First-principles data

At the rev-vdW-DF2 level, a (11-20) surface slab of RuB (about 7 Å thick) shows an electron work function of 4.7 eV.
According to DFT-PBEsol, the (100) surface of MnVSb2O8 (Cmmm) (9.7 Å film) has an electron work function of 5.9 eV.
According to r²SCAN+SOC, the (1 1 0) ordered Hf0.25Zr0.75N surface (P4/mmm) (4.5 Å film) has an electron work function of 2.7 eV.
According to hybrid DFT (HSE06), the (1 0 0) MgPt5Pd2 surface (I4/mmm) (7.8 Å film) has an electron work function of 5.0 eV.
According to hybrid DFT (HSE06), the (11-20) ordered InP0.5As0.5 surface (P-6m2) (3.9 Å film) has an electron work function of 5.8 eV.
According to hybrid DFT (HSE06), the (1 1 0) AuZnGe surface (F-43m) (6.4 Å film) (remark: doubtful) has an electron work function of 4.5 eV.
According to r²SCAN+D3(BJ), a sheet of Ta5Te2 (I4/mmm) (2 layers) has an electron work function of 3.8 eV.
According to DFT (LDA), the (010) surface of Ta2Ni5 (Ibam) (10.9 Å film) has an electron work function of 4.7 eV.